Computed values

clean amorphous InGaZnO₄, C atom (bonded to 2 F and C, and to O of the surface; one of 2 alike) of intact adsorbed hexafluorobutadiene, surface coverage 0.86 nm⁻²; r2SCAN+rVV10 (remark: one small patch, and a learned potential made the glass; a bond of the surface opens); d_min(C–F): 1.34 Å; largest bonded C–F distance: 1.45 Å; bonded C–C distance: 1.54 Å; adsorbate–surface C–O bond length: 1.32 Å; height relative to the topmost heavy atom of the surface before adsorption: -0.3 Å
CoSi₂(111) (bare, Si-Co-Si termination), C atom (bonded to 3 F and C; 2.7 Å above the adsorbate-free surface's top heavy atom) of intact adsorbed hexafluoroacetylacetone (enol), surface coverage 0.91 nm⁻²; r2SCAN+rVV10; d_min(C–F): 1.34 Å; largest bonded C–F distance: 1.35 Å; bonded C–C distance: 1.52 Å